Relaxed structures from a DFT study of an As vacancy near the interface of pseudomorphic In0.5Ga0.5As on InP(001)

They can include metastable forms and reference structures, such as a clean host or a free molecule. Learned potentials proposed many of the starting structures, and made any amorphous part.

A periodic cell (As55Ga24In72P40, charge +2, net moment 1 μB), relaxed in r2SCAN:
191
Lattice="11.8138 0 0 0 11.8138 0 0 0 35.5036" pbc="T T T"
As 4.382 1.527 0.791
As 10.287 1.526 0.766
As 1.539 4.292 0.78
As 7.452 4.289 0.78
As 4.377 7.442 0.77
As 10.295 7.416 0.793
As 1.542 10.204 0.775
As 7.441 10.202 0.78
Ga 8.866 2.889 2.244
In 11.812 5.828 2.239
In 5.902 5.858 2.194
Ga 2.956 8.813 2.245
Ga 8.867 8.812 2.238
In 0.009 11.776 2.203
In 5.912 11.765 2.227
Ga 2.95 2.905 2.256
As 1.6 1.407 3.713
As 7.528 1.402 3.717
As 10.242 4.314 3.731
As 4.309 4.401 3.691
As 1.604 7.316 3.692
As 7.518 7.306 3.68
As 4.286 10.319 3.711
As 10.214 10.316 3.683
In 5.906 2.901 5.133
Ga 8.852 5.795 5.114
In 5.895 8.797 5.106
In 0.034 8.86 5.115
Ga 2.951 5.851 5.16
Ga 2.927 11.772 5.209
Ga 8.916 11.782 5.186
In 11.805 2.798 5.253
As 10.273 7.277 6.528
As 4.323 1.441 6.631
As 1.582 4.379 6.622
As 7.513 4.356 6.62
As 4.324 7.334 6.603
As 7.483 10.321 6.614
As 1.544 10.315 6.68
As 10.279 1.263 6.814
Ga 8.589 8.496 7.736
Ga 2.939 8.802 8.037
Ga 2.924 2.897 8.077
Ga 8.912 2.911 8.076
In 5.885 5.828 8.06
In 0.036 5.877 8.112
In 5.867 11.758 8.127
In 11.696 11.421 8.471
As 1.544 1.421 9.53
As 7.473 1.496 9.536
As 4.254 4.427 9.542
As 10.214 4.428 9.545
As 7.463 7.363 9.546
As 4.236 10.327 9.546
As 1.545 7.449 9.555
In 11.7 9.276 10.619
Ga 2.933 0.053 11.038
In 0.042 2.986 10.983
In 5.888 3.024 11.031
Ga 2.925 5.964 11.001
Ga 8.912 5.956 11.004
In 5.872 8.909 10.976
Ga 8.619 0.351 11.326
As 10.29 7.6 12.268
As 1.539 10.37 12.418
As 4.321 1.516 12.48
As 1.584 4.493 12.467
As 7.508 4.513 12.462
As 4.323 7.407 12.46
As 7.477 10.37 12.472
As 10.28 1.581 12.557
In 11.806 6.069 13.845
Ga 2.953 3.008 13.917
Ga 2.927 8.901 13.87
Ga 8.913 8.9 13.88
In 0.034 0.009 13.992
In 5.891 0.064 13.997
Ga 8.856 3.07 13.961
In 5.91 5.957 13.972
As 1.605 1.561 15.401
As 7.517 1.568 15.403
As 4.309 4.448 15.399
As 10.246 4.543 15.356
As 1.597 7.468 15.38
As 7.529 7.476 15.369
As 4.284 10.342 15.379
As 10.211 10.351 15.402
Ga 2.955 0.048 16.837
Ga 8.865 0.052 16.84
Ga 2.95 5.956 16.825
Ga 8.867 5.979 16.834
In 5.906 3.003 16.914
In 11.812 3.039 16.872
In 0.005 8.905 16.905
In 5.914 8.912 16.883
As 4.371 1.417 18.32
As 10.285 1.444 18.295
As 1.545 4.579 18.315
As 7.461 4.582 18.308
As 4.375 7.33 18.299
As 10.28 7.335 18.325
As 1.546 10.479 18.316
As 7.448 10.482 18.311
In -0.001 0.049 19.927
In 5.907 0.034 19.943
In 2.951 2.991 19.888
In 8.862 2.995 19.886
In 0.001 5.943 19.943
In 5.907 5.947 19.931
In 2.959 8.895 19.886
In 8.858 8.904 19.893
P 1.474 1.531 21.381
P 7.384 1.532 21.378
P 4.443 4.439 21.375
P 10.348 4.437 21.383
P 1.478 7.438 21.38
P 7.38 7.438 21.38
P 4.441 10.342 21.382
P 10.35 10.355 21.374
In 2.953 0.024 22.854
In 8.861 0.027 22.855
In 0 2.977 22.896
In 5.907 2.979 22.892
In 2.955 5.93 22.853
In 8.86 5.932 22.854
In 0.001 8.889 22.889
In 5.907 8.883 22.897
P 4.43 1.486 24.339
P 10.336 1.486 24.343
P 1.488 4.455 24.341
P 7.394 4.455 24.341
P 4.429 7.392 24.342
P 10.338 7.396 24.337
P 1.487 10.362 24.341
P 7.395 10.363 24.34
In 0 0.009 25.831
In 5.907 0.01 25.83
In 2.954 2.963 25.829
In 8.86 2.963 25.83
In 0 5.918 25.828
In 5.907 5.916 25.83
In 2.953 8.87 25.829
In 8.861 8.87 25.828
P 1.481 1.479 27.299
P 7.388 1.479 27.3
P 4.437 4.432 27.299
P 10.344 4.433 27.299
P 1.48 7.386 27.299
P 7.388 7.386 27.298
P 4.437 10.339 27.299
P 10.344 10.339 27.299
In 0 2.947 28.785
In 5.907 2.949 28.783
In 2.954 5.902 28.785
In 8.86 5.901 28.784
In 0 8.855 28.783
In 5.907 8.855 28.784
In 2.953 11.808 28.785
In 8.861 11.808 28.785
P 4.43 1.473 30.256
P 10.338 1.47 30.26
P 1.489 4.409 30.257
P 7.394 4.41 30.258
P 4.431 7.378 30.258
P 10.337 7.379 30.255
P 1.487 10.316 30.258
P 7.396 10.316 30.258
In 0 5.888 31.715
In 5.908 5.886 31.72
In 0.001 11.791 31.723
In 5.908 11.795 31.714
In 2.955 2.934 31.759
In 8.86 2.933 31.758
In 2.954 8.841 31.758
In 8.862 8.838 31.758
P 1.479 1.426 33.218
P 7.381 1.426 33.217
P 4.443 4.426 33.221
P 10.349 4.428 33.214
P 1.475 7.332 33.216
P 7.385 7.333 33.219
P 4.442 10.336 33.214
P 10.351 10.325 33.223
In 0.002 2.923 34.665
In 5.907 2.917 34.674
In 2.95 5.872 34.722
In 8.863 5.871 34.722
In 0.002 8.816 34.678
In 5.908 8.83 34.664
In 2.96 11.782 34.723
In 8.858 11.775 34.718

A periodic cell (As55Ga24In72P40, charge -4, net moment 1 μB), relaxed in r2SCAN:
191
Lattice="11.8138 0 0 0 11.8138 0 0 0 35.5036" pbc="T T T"
As 4.419 1.519 0.806
As 10.324 1.504 0.79
As 1.573 4.288 0.794
As 7.482 4.285 0.805
As 4.413 7.427 0.79
As 10.323 7.421 0.811
As 1.575 10.2 0.805
As 7.493 10.191 0.792
Ga 2.989 2.901 2.29
Ga 8.904 2.877 2.285
In 0.037 5.837 2.27
In 5.948 5.863 2.257
Ga 3.003 8.808 2.291
Ga 8.909 8.811 2.301
In 0.039 11.76 2.274
In 5.967 11.758 2.255
As 1.65 1.408 3.738
As 7.565 1.393 3.745
As 10.272 4.328 3.727
As 4.346 4.392 3.72
As 1.636 7.321 3.716
As 7.561 7.307 3.731
As 4.385 10.283 3.721
As 10.248 10.304 3.747
In 5.947 2.892 5.194
Ga 8.925 5.808 5.187
Ga 2.988 5.858 5.203
In 0.041 8.805 5.221
In 5.996 8.819 5.238
Ga 3.021 11.743 5.202
In 0.028 2.837 5.271
Ga 8.912 11.758 5.28
As 4.355 7.328 6.635
As 10.266 7.262 6.617
As 1.666 10.292 6.632
As 4.373 1.412 6.664
As 1.627 4.388 6.654
As 7.551 4.352 6.654
As 7.61 10.245 6.741
As 10.32 1.319 6.786
Ga 2.99 2.916 8.117
Ga 8.92 2.881 8.148
In 5.911 5.823 8.109
Ga 2.935 8.755 8.13
In 0.115 5.934 8.18
Ga 9.046 8.733 8.231
In 5.979 11.754 8.165
In 0.064 11.528 8.349
As 1.611 1.483 9.547
As 7.442 7.339 9.536
As 7.591 1.4 9.642
As 4.308 4.401 9.573
As 10.223 4.455 9.563
As 4.28 10.329 9.556
As 1.444 7.586 9.695
In 10.539 9.846 10.144
Ga 2.884 5.997 10.915
In 5.936 2.928 11.022
In 11.803 2.948 11.012
Ga 8.865 5.988 11.03
In 5.894 8.873 11.01
Ga 2.869 11.78 11.059
Ga 8.977 11.723 11.189
As 10.273 7.692 12.182
As 1.336 10.222 12.217
As 1.555 4.514 12.436
As 4.27 1.498 12.471
As 7.481 4.491 12.472
As 4.263 7.41 12.458
As 10.211 1.555 12.574
As 7.375 10.399 12.558
In 11.745 6.122 13.751
Ga 8.835 8.873 13.822
Ga 2.817 8.97 13.765
Ga 2.908 3.017 13.874
Ga 8.851 3.06 13.937
In 5.866 5.961 13.928
In 0.055 11.793 13.867
In 5.811 0.06 14.01
As 10.219 4.571 15.335
As 1.563 7.475 15.338
As 10.183 10.353 15.342
As 1.569 1.546 15.372
As 7.486 1.565 15.396
As 4.275 4.444 15.383
As 7.484 7.461 15.375
As 4.194 10.339 15.382
Ga 2.902 0.05 16.813
Ga 8.849 0.036 16.778
In 11.778 3.04 16.806
Ga 2.906 5.962 16.768
Ga 8.835 5.978 16.805
In 5.858 8.915 16.832
In 11.774 8.91 16.834
In 5.878 2.999 16.879
As 4.338 1.414 18.311
As 10.256 1.44 18.268
As 1.516 4.573 18.288
As 7.431 4.577 18.303
As 4.334 7.324 18.283
As 10.252 7.341 18.312
As 1.496 10.472 18.307
As 7.42 10.476 18.283
In 2.924 2.995 19.846
In 8.84 2.986 19.842
In 2.926 8.896 19.84
In 8.828 8.908 19.849
In 5.888 0.031 19.898
In 11.778 0.053 19.89
In 5.877 5.95 19.891
In 11.79 5.943 19.896
P 1.452 1.53 21.365
P 7.365 1.526 21.366
P 4.421 4.436 21.365
P 10.33 4.43 21.363
P 1.456 7.434 21.367
P 7.357 7.436 21.364
P 4.421 10.335 21.362
P 10.323 10.352 21.367
In 2.939 0.023 22.814
In 8.843 0.025 22.829
In 2.938 5.931 22.823
In 8.845 5.93 22.814
In 5.892 2.977 22.862
In 11.799 2.978 22.864
In 5.891 8.883 22.864
In 11.796 8.888 22.86
P 4.419 1.479 24.326
P 10.328 1.483 24.333
P 1.478 4.451 24.331
P 7.386 4.452 24.327
P 4.42 7.388 24.332
P 10.325 7.388 24.325
P 1.479 10.36 24.327
P 7.382 10.357 24.332
In 5.902 0.011 25.812
In 11.81 0.007 25.813
In 2.951 2.962 25.809
In 8.854 2.962 25.812
In 5.903 5.913 25.813
In 11.81 5.919 25.81
In 2.947 8.869 25.81
In 8.858 8.869 25.81
P 1.483 1.475 27.294
P 7.388 1.474 27.295
P 4.438 4.426 27.295
P 10.346 4.428 27.293
P 1.481 7.381 27.294
P 7.389 7.381 27.294
P 4.438 10.334 27.294
P 10.345 10.333 27.295
In 0.007 2.946 28.783
In 5.915 2.947 28.78
In 2.961 5.901 28.781
In 8.867 5.898 28.781
In 0.008 8.854 28.78
In 5.914 8.853 28.783
In 2.961 11.806 28.782
In 8.869 11.807 28.782
P 4.444 1.466 30.26
P 10.351 1.465 30.264
P 1.5 4.405 30.262
P 7.408 4.403 30.262
P 4.443 7.373 30.264
P 10.351 7.371 30.259
P 1.502 10.31 30.261
P 7.408 10.311 30.262
In 0.017 5.884 31.734
In 5.928 5.886 31.732
In 0.023 11.791 31.732
In 5.925 11.791 31.733
In 2.971 2.929 31.772
In 8.88 2.932 31.775
In 2.974 8.84 31.775
In 8.879 8.833 31.771
P 1.501 1.42 33.231
P 7.407 1.42 33.229
P 4.466 4.418 33.226
P 10.37 4.421 33.234
P 1.499 7.329 33.228
P 7.407 7.325 33.232
P 4.465 10.329 33.233
P 10.379 10.318 33.223
In 0.028 2.914 34.7
In 5.936 2.917 34.703
In 2.982 5.867 34.747
In 0.032 8.82 34.711
In 5.939 8.826 34.7
In 8.895 11.767 34.74
In 8.889 5.87 34.76
In 2.984 11.779 34.758

A periodic cell (As55Ga24In72P40, charge -4, net moment 1 μB), relaxed in r2SCAN:
191
Lattice="11.8138 0 0 0 11.8138 0 0 0 35.5036" pbc="T T T"
As 4.351 1.522 0.817
As 10.268 1.512 0.786
As 1.514 4.287 0.816
As 7.434 4.292 0.794
As 4.359 7.432 0.78
As 10.282 7.402 0.839
As 1.497 10.208 0.788
As 7.429 10.201 0.814
In 5.888 5.86 2.244
Ga 2.908 2.884 2.32
Ga 8.849 2.89 2.283
In 11.79 5.807 2.328
Ga 2.919 8.805 2.263
Ga 8.867 8.822 2.306
In 5.88 11.758 2.28
In 11.779 11.76 2.28
As 7.492 1.423 3.725
As 4.283 4.394 3.711
As 1.584 7.328 3.725
As 7.508 7.306 3.702
As 4.231 10.305 3.699
As 1.569 1.382 3.767
As 10.228 4.27 3.787
As 10.194 10.307 3.766
In 5.852 8.805 5.115
In 5.875 2.905 5.2
Ga 2.922 5.841 5.205
Ga 8.878 5.825 5.168
In 0.078 8.886 5.258
Ga 2.854 11.677 5.29
Ga 8.83 11.798 5.261
In 11.752 2.714 5.381
As 4.252 1.443 6.633
As 7.493 4.397 6.624
As 4.303 7.336 6.612
As 10.21 7.333 6.556
As 7.394 10.293 6.571
As 1.558 4.357 6.657
As 10.229 1.161 6.935
As 1.408 10.458 6.859
Ga 2.909 8.884 8.001
Ga 8.99 8.986 7.997
Ga 8.843 2.888 8.075
In 5.94 5.924 8.111
In 11.795 5.905 8.086
In 5.881 11.812 8.095
Ga 2.856 2.848 8.181
In 10.566 10.896 9.024
As 1.388 1.251 9.374
As 4.277 4.442 9.508
As 10.214 4.403 9.542
As 1.636 7.374 9.514
As 7.575 7.468 9.468
As 4.285 10.325 9.543
As 7.386 1.577 9.563
In 0.132 9.156 10.713
Ga 8.984 0.171 10.838
Ga 2.903 0.089 10.924
In 0.092 2.905 10.92
Ga 8.912 5.992 10.944
In 5.869 3.066 11.026
Ga 2.98 5.938 10.969
In 5.974 8.918 10.963
As 10.332 7.567 12.279
As 4.316 1.512 12.448
As 1.602 4.479 12.427
As 7.535 4.534 12.449
As 4.357 7.432 12.436
As 7.591 10.464 12.358
As 10.234 1.591 12.484
As 1.655 10.398 12.479
In 0.017 6.041 13.817
Ga 8.914 8.941 13.78
In 0.016 0.064 13.888
In 5.97 0.053 13.87
Ga 2.967 3.008 13.869
Ga 8.912 3.068 13.9
In 5.939 5.98 13.93
Ga 3.013 8.93 13.885
As 7.566 7.505 15.338
As 1.619 1.562 15.372
As 7.54 1.576 15.362
As 4.333 4.456 15.372
As 10.267 4.541 15.36
As 1.635 7.466 15.356
As 4.374 10.383 15.376
As 10.238 10.364 15.354
Ga 2.99 0.061 16.781
Ga 8.891 0.061 16.776
In 0.026 3.039 16.836
Ga 2.977 5.961 16.787
Ga 8.896 6.003 16.784
In 0.031 8.919 16.841
In 5.935 3.005 16.86
In 5.964 8.927 16.855
As 4.392 1.431 18.303
As 10.304 1.446 18.276
As 1.571 4.585 18.304
As 7.485 4.597 18.277
As 4.405 7.341 18.279
As 10.306 7.355 18.307
As 1.577 10.491 18.282
As 7.492 10.498 18.307
In 8.879 3.004 19.834
In 2.978 8.903 19.835
In 5.93 0.044 19.903
In 0.024 0.052 19.879
In 2.974 2.998 19.856
In 0.02 5.955 19.903
In 5.931 5.951 19.887
In 8.889 8.915 19.865
P 1.49 1.536 21.368
P 7.404 1.547 21.36
P 4.466 4.449 21.362
P 10.364 4.443 21.365
P 7.399 7.445 21.366
P 1.499 7.451 21.361
P 4.458 10.348 21.365
P 10.38 10.367 21.366
In 2.969 0.027 22.825
In 8.874 0.033 22.819
In 2.967 5.935 22.819
In 8.875 5.936 22.826
In 0.014 2.983 22.869
In 5.922 2.982 22.863
In 0.018 8.891 22.862
In 5.922 8.889 22.87
P 4.442 1.491 24.329
P 10.346 1.491 24.335
P 1.501 4.463 24.329
P 7.405 4.46 24.335
P 4.439 7.396 24.334
P 10.351 7.4 24.327
P 1.5 10.367 24.336
P 7.409 10.371 24.328
In 0.007 0.012 25.821
In 5.912 0.008 25.813
In 2.957 2.961 25.812
In 8.868 2.966 25.82
In 0.005 5.915 25.812
In 5.914 5.919 25.821
In 2.962 8.871 25.82
In 8.865 8.87 25.811
P 1.484 1.482 27.302
P 7.39 1.48 27.299
P 4.439 4.433 27.298
P 10.349 4.435 27.302
P 1.483 7.387 27.299
P 7.392 7.389 27.3
P 4.441 10.342 27.301
P 10.346 10.34 27.299
In 5.908 2.949 28.788
In 11.808 2.94 28.789
In 2.955 5.902 28.79
In 8.854 5.895 28.787
In 5.902 8.848 28.787
In 0.002 8.855 28.788
In 2.946 11.801 28.788
In 8.861 11.809 28.79
P 4.424 1.47 30.261
P 10.331 1.468 30.276
P 1.482 4.408 30.262
P 7.389 4.409 30.273
P 4.426 7.377 30.273
P 10.332 7.376 30.26
P 1.482 10.314 30.274
P 7.387 10.316 30.262
In 5.896 5.88 31.745
In 11.805 5.883 31.736
In 5.897 11.792 31.737
In 11.8 11.78 31.748
In 2.946 2.929 31.776
In 8.847 2.926 31.786
In 2.942 8.832 31.787
In 8.852 8.835 31.772
P 1.464 1.426 33.229
P 7.364 1.421 33.239
P 4.428 4.418 33.238
P 10.336 4.426 33.232
P 1.461 7.324 33.237
P 7.376 7.333 33.231
P 4.429 10.334 33.233
P 10.331 10.314 33.239
In 5.884 2.907 34.717
In 11.8 2.916 34.708
In 5.9 8.829 34.705
In 11.788 8.799 34.718
In 2.929 5.854 34.762
In 8.853 5.875 34.763
In 2.935 11.776 34.761
In 8.839 11.764 34.756

A periodic cell (As55Ga24In72P40, charge -3), relaxed in r2SCAN:
191
Lattice="11.8138 0 0 0 11.8138 0 0 0 35.5036" pbc="T T T"
As 4.413 1.517 0.794
As 10.319 1.504 0.78
As 1.564 4.291 0.782
As 7.474 4.288 0.795
As 4.408 7.426 0.78
As 10.317 7.419 0.798
As 1.566 10.203 0.795
As 7.484 10.194 0.781
Ga 2.981 2.9 2.28
Ga 8.899 2.879 2.276
In 0.03 5.836 2.268
In 5.942 5.864 2.255
Ga 2.998 8.81 2.283
Ga 8.9 8.81 2.292
In 0.033 11.761 2.272
In 5.958 11.757 2.252
As 1.644 1.411 3.729
As 7.558 1.397 3.733
As 10.265 4.327 3.718
As 4.339 4.389 3.709
As 1.63 7.324 3.704
As 7.555 7.309 3.723
As 4.378 10.281 3.713
As 10.241 10.301 3.735
In 5.941 2.893 5.19
Ga 8.919 5.808 5.182
Ga 2.981 5.857 5.195
In 0.034 8.805 5.217
In 5.99 8.819 5.236
Ga 3.015 11.743 5.196
In 0.022 2.837 5.268
Ga 8.905 11.758 5.272
As 1.622 4.389 6.647
As 7.545 4.354 6.648
As 4.349 7.326 6.629
As 10.26 7.261 6.61
As 1.658 10.294 6.625
As 4.366 1.411 6.658
As 7.605 10.248 6.735
As 10.313 1.317 6.777
Ga 2.983 2.915 8.113
Ga 8.913 2.88 8.144
In 5.906 5.824 8.108
Ga 2.928 8.756 8.125
In 0.107 5.933 8.176
Ga 9.043 8.736 8.227
In 5.973 11.754 8.163
In 0.055 11.527 8.345
As 1.603 1.482 9.543
As 7.438 7.342 9.533
As 7.586 1.399 9.639
As 4.301 4.402 9.57
As 10.216 4.454 9.56
As 4.273 10.328 9.553
As 1.437 7.587 9.69
In 10.54 9.84 10.151
Ga 2.877 5.998 10.915
In 5.929 2.928 11.02
In 11.797 2.948 11.011
Ga 8.857 5.987 11.029
In 5.888 8.873 11.009
Ga 2.861 11.781 11.058
Ga 8.972 11.721 11.19
As 10.266 7.689 12.188
As 1.33 10.22 12.221
As 1.55 4.513 12.437
As 4.263 1.498 12.473
As 7.475 4.489 12.474
As 4.257 7.41 12.459
As 10.206 1.555 12.575
As 7.37 10.397 12.56
In 11.741 6.12 13.755
Ga 8.829 8.873 13.826
Ga 2.812 8.967 13.768
Ga 2.903 3.018 13.877
Ga 8.845 3.058 13.939
In 5.86 5.96 13.928
In 0.049 11.793 13.868
In 5.806 0.06 14.011
As 10.212 4.57 15.34
As 1.559 7.473 15.345
As 10.178 10.355 15.35
As 1.564 1.544 15.377
As 7.481 1.563 15.403
As 4.269 4.446 15.39
As 7.478 7.458 15.38
As 4.189 10.339 15.387
Ga 2.897 0.05 16.817
Ga 8.843 0.036 16.787
In 11.773 3.04 16.807
Ga 2.901 5.963 16.776
Ga 8.83 5.978 16.81
In 5.853 8.915 16.833
In 11.769 8.91 16.837
In 5.873 2.999 16.882
As 4.333 1.415 18.32
As 10.253 1.443 18.279
As 1.51 4.569 18.299
As 7.427 4.575 18.313
As 4.331 7.327 18.294
As 10.248 7.342 18.32
As 1.492 10.471 18.316
As 7.415 10.473 18.294
In 8.836 2.987 19.849
In 2.922 8.897 19.847
In 5.884 0.031 19.902
In 11.775 0.052 19.894
In 2.921 2.994 19.852
In 5.874 5.949 19.896
In 11.786 5.943 19.899
In 8.826 8.907 19.855
P 1.449 1.528 21.378
P 7.361 1.525 21.377
P 4.417 4.438 21.376
P 10.325 4.433 21.377
P 1.452 7.432 21.377
P 7.355 7.435 21.378
P 4.417 10.338 21.376
P 10.319 10.353 21.377
In 2.934 0.023 22.824
In 8.84 0.026 22.834
In 2.934 5.931 22.828
In 8.841 5.93 22.825
In 5.888 2.977 22.864
In 11.795 2.977 22.871
In 5.886 8.883 22.87
In 11.793 8.889 22.862
P 4.416 1.482 24.337
P 10.323 1.483 24.343
P 1.474 4.451 24.341
P 7.38 4.45 24.338
P 4.415 7.388 24.341
P 10.322 7.391 24.335
P 1.473 10.358 24.338
P 7.379 10.357 24.342
In 5.897 0.009 25.816
In 11.806 0.008 25.816
In 2.945 2.962 25.814
In 8.851 2.963 25.816
In 5.898 5.915 25.816
In 11.804 5.917 25.813
In 2.943 8.87 25.815
In 8.852 8.868 25.815
P 1.477 1.475 27.299
P 7.383 1.474 27.299
P 4.433 4.428 27.299
P 10.341 4.429 27.298
P 1.476 7.381 27.298
P 7.384 7.381 27.299
P 4.433 10.335 27.298
P 10.34 10.334 27.299
In 0.002 2.947 28.782
In 5.909 2.947 28.782
In 2.955 5.901 28.783
In 8.862 5.899 28.782
In 0.002 8.854 28.782
In 5.908 8.854 28.782
In 2.956 11.807 28.782
In 8.862 11.807 28.784
P 4.437 1.467 30.257
P 10.344 1.467 30.259
P 1.494 4.406 30.258
P 7.401 4.404 30.257
P 4.436 7.374 30.258
P 10.344 7.372 30.256
P 1.496 10.311 30.256
P 7.401 10.311 30.259
In 0.011 5.885 31.732
In 5.919 5.885 31.73
In 0.015 11.79 31.729
In 5.919 11.793 31.731
In 2.966 2.931 31.769
In 8.872 2.932 31.771
In 2.966 8.839 31.771
In 8.874 8.835 31.768
P 1.494 1.422 33.219
P 7.4 1.422 33.221
P 4.459 4.419 33.219
P 10.363 4.421 33.222
P 1.492 7.33 33.22
P 7.4 7.327 33.22
P 4.457 10.329 33.221
P 10.372 10.319 33.215
In 0.02 2.915 34.695
In 5.929 2.918 34.7
In 2.975 5.869 34.743
In 0.024 8.821 34.707
In 5.931 8.826 34.695
In 8.889 11.769 34.736
In 8.881 5.87 34.753
In 2.975 11.779 34.751

A periodic cell (As55Ga24In72P40, charge -3), relaxed in r2SCAN:
191
Lattice="11.8138 0 0 0 11.8138 0 0 0 35.5036" pbc="T T T"
As 4.356 1.524 0.804
As 10.272 1.514 0.779
As 1.518 4.293 0.802
As 7.436 4.296 0.789
As 4.363 7.433 0.774
As 10.288 7.403 0.825
As 1.5 10.211 0.782
As 7.433 10.207 0.799
In 5.89 5.861 2.243
Ga 2.913 2.888 2.311
Ga 8.851 2.891 2.279
In 11.794 5.81 2.325
Ga 2.921 8.806 2.259
Ga 8.871 8.826 2.296
In 5.885 11.761 2.275
In 11.781 11.762 2.278
As 7.494 1.426 3.72
As 4.285 4.394 3.705
As 1.587 7.331 3.72
As 7.513 7.31 3.692
As 4.237 10.305 3.69
As 1.573 1.386 3.756
As 10.232 4.27 3.78
As 10.197 10.306 3.759
In 5.856 8.806 5.112
In 5.876 2.906 5.199
Ga 2.923 5.84 5.202
Ga 8.882 5.828 5.163
In 0.08 8.886 5.257
Ga 2.861 11.68 5.282
Ga 8.83 11.797 5.256
In 11.757 2.713 5.38
As 4.253 1.444 6.63
As 7.495 4.4 6.62
As 4.305 7.336 6.607
As 10.211 7.335 6.554
As 7.395 10.294 6.57
As 1.559 4.359 6.654
As 10.226 1.161 6.931
As 1.413 10.462 6.851
Ga 2.911 8.886 7.997
Ga 8.989 8.984 7.997
In 5.881 -0.001 8.094
Ga 8.842 2.891 8.075
In 5.939 5.924 8.11
In 11.794 5.905 8.085
Ga 2.857 2.849 8.18
In 10.563 10.899 9.026
As 1.387 1.251 9.373
As 4.276 4.443 9.509
As 10.214 4.404 9.543
As 1.637 7.374 9.511
As 7.574 7.467 9.47
As 4.285 10.326 9.542
As 7.385 1.578 9.563
In 0.134 9.156 10.71
Ga 8.979 0.171 10.842
Ga 2.902 0.089 10.924
In 0.09 2.904 10.92
Ga 8.911 5.992 10.946
In 5.867 3.066 11.028
Ga 2.978 5.938 10.97
In 5.971 8.917 10.964
As 10.332 7.568 12.284
As 1.598 4.476 12.431
As 4.355 7.432 12.44
As 7.586 10.462 12.366
As 4.313 1.511 12.453
As 10.232 1.591 12.487
As 7.534 4.532 12.452
As 1.652 10.398 12.48
In 0.013 6.038 13.82
Ga 8.911 8.938 13.786
In 0.012 0.062 13.889
In 5.964 0.05 13.875
Ga 2.964 3.005 13.874
Ga 8.909 3.066 13.902
In 5.936 5.978 13.93
Ga 3.008 8.928 13.886
As 7.562 7.498 15.349
As 1.615 1.555 15.382
As 7.539 1.572 15.367
As 4.33 4.455 15.379
As 10.262 4.538 15.369
As 1.633 7.462 15.362
As 4.366 10.381 15.385
As 10.235 10.363 15.361
Ga 2.985 0.057 16.792
Ga 8.888 0.059 16.781
In 0.022 3.036 16.84
Ga 2.974 5.959 16.792
Ga 8.893 5.998 16.794
In 0.027 8.915 16.842
In 5.932 3.001 16.86
In 5.959 8.925 16.858
As 4.391 1.43 18.312
As 10.301 1.443 18.288
As 1.569 4.581 18.311
As 7.479 4.588 18.292
As 4.401 7.339 18.291
As 10.304 7.354 18.316
As 1.57 10.483 18.298
As 7.489 10.494 18.313
In 8.877 3 19.844
In 2.976 8.899 19.845
In 0.02 0.049 19.887
In 5.927 0.04 19.903
In 2.971 2.995 19.858
In 5.927 5.948 19.894
In 0.017 5.95 19.904
In 8.886 8.912 19.866
P 1.489 1.533 21.376
P 7.399 1.539 21.373
P 4.459 4.446 21.375
P 10.362 4.443 21.374
P 1.495 7.443 21.375
P 7.398 7.442 21.374
P 4.457 10.348 21.374
P 10.372 10.363 21.378
In 2.966 0.025 22.828
In 8.874 0.032 22.83
In 2.967 5.934 22.83
In 8.873 5.934 22.829
In 0.011 2.979 22.869
In 5.92 2.981 22.87
In 0.017 8.89 22.869
In 5.92 8.885 22.87
P 4.439 1.489 24.337
P 10.346 1.491 24.341
P 1.498 4.458 24.337
P 7.405 4.459 24.339
P 4.44 7.396 24.339
P 10.348 7.398 24.336
P 1.499 10.366 24.341
P 7.405 10.367 24.336
In 0.006 0.01 25.819
In 5.913 0.01 25.818
In 2.959 2.963 25.818
In 8.866 2.965 25.82
In 0.006 5.917 25.818
In 5.913 5.917 25.819
In 2.961 8.87 25.819
In 8.867 8.871 25.817
P 1.483 1.481 27.299
P 7.391 1.481 27.299
P 4.44 4.435 27.299
P 10.348 4.434 27.3
P 1.484 7.388 27.299
P 7.391 7.388 27.298
P 4.44 10.341 27.299
P 10.347 10.342 27.299
In 5.907 2.948 28.786
In 11.813 2.945 28.79
In 2.954 5.901 28.788
In 8.86 5.9 28.786
In 0.001 8.855 28.786
In 5.906 8.854 28.787
In 2.952 11.807 28.788
In 8.86 11.809 28.788
P 4.426 1.473 30.256
P 10.333 1.47 30.265
P 1.485 4.41 30.258
P 7.391 4.411 30.26
P 4.428 7.379 30.262
P 10.334 7.378 30.255
P 1.484 10.316 30.262
P 7.389 10.318 30.258
In 5.902 5.885 31.741
In 11.807 5.884 31.733
In 5.898 11.793 31.734
In 11.806 11.786 31.743
In 2.947 2.93 31.774
In 8.852 2.933 31.779
In 2.948 8.837 31.78
In 8.854 8.837 31.769
P 1.467 1.429 33.221
P 7.369 1.426 33.223
P 4.432 4.421 33.224
P 10.339 4.428 33.224
P 1.466 7.329 33.222
P 7.378 7.336 33.223
P 4.431 10.336 33.224
P 10.336 10.317 33.225
In 5.89 2.913 34.711
In 11.801 2.917 34.704
In 5.902 8.83 34.701
In 11.795 8.805 34.712
In 8.845 11.771 34.748
In 2.936 5.861 34.755
In 8.854 5.876 34.759
In 2.937 11.778 34.758
